First-principles data

Crystal	Symmetry	Case	Method	Electron effective mass m* [mₑ]
Al1 Cu1 Se3 Zn1	Cm, monoclinic	-	r2SCAN	0.14
Mg1 S2 Se2 Zn3	Cmm2, orthorhombic	-	HLE17	0.22
Li2SnGeS4	Cm	-0.5% biaxial strain in the (100) plane	HSE06	0.46
C6 N6 S3	P21/m, monoclinic	-	r2SCAN+D3(BJ)	1.83